Computed values

ZrBrCl in No. 160, 2D form, 3L by N12-SX -> calculated band gap 0.66 eV
Fe₄Co₃ in No. 139 by r2SCAN -> DOS within ~0.4 eV of E_F 0.414 states/eV per atom, spin polarization around the Fermi energy -37.10 %, largest single-site spin moment (m_max) 3.082 μ_B
LuSeO₃Cl in No. 62 by HISS -> calculated smallest direct gap 6.942 eV
Ga2Al3AsSb4 in Cm, (010) surface, 8.6 Å film by PBEsol -> calculated band gap 0.71 eV
MnZn₃Te₄ in No. 111, substitutional Bi on the Te site, 1 out of 16 by mBEEF -> net magnetic moment of the simulation cell (spin only) 0.999 μ_B, largest single-site spin moment (m_max) 4.349 μ_B
ordered In₀.₂Ga₀.₈P₀.₄Sb₀.₆ in No. 8, substitutional As on the Sb site (next to 2 Ga and 2 In), 1 out of 9 by HSE06 (remark: doubtful: the average over energy may be far from the value at the Fermi level itself, and can even change the other way) -> DOS within ~0.4 eV of E_F 0.005 states/eV per atom
TiSn₃S₅Se₃ in No. 1, neutral vacancy on the S sublattice (site 5 of 5), 24-site supercell by r2SCAN -> DOS within ~0.4 eV of E_F 0.127 states/eV per atom
In₃PAs₂ in No. 119 by PET-MAD-S 1.6+D3(BJ) (machine-learned potential) -> lowest Γ-point phonon frequency excluding acoustic modes (imaginary reported as negative) 51.19 cm⁻¹
AgInBi(100) slab in No. 71, thickness t = 4.2 Å by PBEsol -> surface energy 0.62 J/m²
WMo₂VSe₈ in No. 156, substitutional Bi on the Mo site (site 2 of 2), 1 out of 6 by BEEF-vdW -> DOS within ~0.4 eV of E_F 0.261 states/eV per atom, spin polarization around the Fermi energy -14.49 %, net magnetic moment of the simulation cell (spin only) 2.91 μ_B, largest single-site spin moment (m_max) 1.026 μ_B
Cd5STe3Se in Cm by PBEsol (remark: doubtful: the cell and its end members may not have kept one structure) -> energy relative to the composition-weighted average of Cd₅SSe₄ and Cd₅STe₄ in their I4/m forms 9.095 meV/atom
Co₂ZrSi₂ in No. 139 by rMS-RPBEl -> DOS within ~0.4 eV of E_F 0.482 states/eV per atom